Computed values

| formula | space group | method | hole effective mass (harmonic mean over directions) [m_e] |
|---|---|---|---|
| SrMg₂Nb₂O₈ | R3m, #160 | GGA-PBEsol | 2.105 |